{"compound": "gaseous ZnCl(dmp)", "system": "name: chloro(3-dimethylaminopropyl)zinc", "method": "G0W0@ωB97X-D3(BJ)//ωB97X-D3(BJ)", "remark": "not checked against measurements", "binding energy of occupied level 8, counted from the highest, with levels of like energy grouped [eV]": 13.3, "binding energy of occupied level 9, counted from the highest, with levels of like energy grouped [eV]": 13.9, "binding energy of occupied level 10, counted from the highest, with levels of like energy grouped [eV]": 14.7, "binding energy of occupied level 11, counted from the highest, with levels of like energy grouped [eV]": 14.7, "binding energy of occupied level 12, counted from the highest, with levels of like energy grouped [eV]": 15.2, "binding energy of occupied level 13, counted from the highest, with levels of like energy grouped [eV]": 16.0}
{"compound": "gaseous InO(OH)", "system": "name: hydroxooxoindium", "method": "G0W0@ωB97X-D3(BJ)//ωB97X-D3(BJ)", "remark": "not checked against measurements", "binding energy of occupied level 8, counted from the highest, with levels of like energy grouped [eV]": 27.6, "binding energy of occupied level 9, counted from the highest, with levels of like energy grouped [eV]": 31.4}
{"compound": "gaseous GaMe3(NCMe)", "system": "name: (acetonitrile)trimethylgallium", "method": "G0W0@ωB97X-D3(BJ)//ωB97X-D3(BJ)", "remark": "not checked against measurements", "binding energy of occupied level 8, counted from the highest, with levels of like energy grouped [eV]": 18.4, "binding energy of occupied level 9, counted from the highest, with levels of like energy grouped [eV]": 20.7, "binding energy of occupied level 10, counted from the highest, with levels of like energy grouped [eV]": 21.2, "binding energy of occupied level 11, counted from the highest, with levels of like energy grouped [eV]": 24.1, "binding energy of occupied level 12, counted from the highest, with levels of like energy grouped [eV]": 25.9, "binding energy of occupied level 13, counted from the highest, with levels of like energy grouped [eV]": 29.8}
{"compound": "gaseous GeHMe2Cl", "system": "name: chlorodimethylgermane", "method": "G0W0@ωB97X-D3(BJ)//ωB97X-D3(BJ)", "remark": "not checked against measurements", "binding energy of occupied level 8, counted from the highest, with levels of like energy grouped [eV]": 22.7, "binding energy of occupied level 9, counted from the highest, with levels of like energy grouped [eV]": 23.1, "binding energy of occupied level 10, counted from the highest, with levels of like energy grouped [eV]": 24.5}
{"compound": "gaseous Al(SH)3", "system": "name: tris(sulfanyl)aluminium", "method": "G0W0@ωB97X-D3(BJ)//ωB97X-D3(BJ)", "remark": "not checked against measurements", "binding energy of occupied level 8, counted from the highest, with levels of like energy grouped [eV]": 23.0}
{"compound": "gaseous InH(NMe2)2", "system": "name: bis(dimethylamido)hydridoindium", "method": "G0W0@ωB97X-D3(BJ)//ωB97X-D3(BJ)", "remark": "not checked against measurements", "binding energy of occupied level 8, counted from the highest, with levels of like energy grouped [eV]": 13.6, "binding energy of occupied level 9, counted from the highest, with levels of like energy grouped [eV]": 14.8, "binding energy of occupied level 10, counted from the highest, with levels of like energy grouped [eV]": 15.1, "binding energy of occupied level 11, counted from the highest, with levels of like energy grouped [eV]": 15.4, "binding energy of occupied level 12, counted from the highest, with levels of like energy grouped [eV]": 16.2, "binding energy of occupied level 13, counted from the highest, with levels of like energy grouped [eV]": 19.6}